| Crystal | Space group | Case | Functional | Remark | Lowest barrier to carrier injection from silicon with the HSE06 hybrid functional [eV] | VBO relative to Si (HSE06, lowest-energy facet, positive for a VBM below that of Si) [eV] |
|---|---|---|---|---|---|---|
| Cs3KTe2O6 | P-1, triclinic | (100)-oriented surface | band alignment (HSE06, as a correction to r2SCAN+rVV10) | about 0.7 eV less on a face of like energy | -0.18 | -0.18 |